DFT results

PBEsol gives Hf₂Ti₃O₁₀ (hafnium titanium oxide) [C2/m] a mean distance from the Ti site to its 8 nearest neighbours of 2.103 Å.